Computed values

When PbLa2Cu2O6 (space group I4/mmm) is calculated with PBEsol, the calculated energy gap is 0.00 eV.
When Pb2ZrHfO6 (space group Cm) is calculated with HSE06@PBE, the calculated energy gap is 4.10 eV.
We ran GW (G0W0@PBE) on CdZn2SSe2 (space group P3m1) (at p = 0.5 GPa) and found that its calculated energy gap is 1.98 eV.
When NaLaZr2O6 (space group Fm-3m) is calculated with HSE06@PBE, the calculated energy gap is 4.83 eV.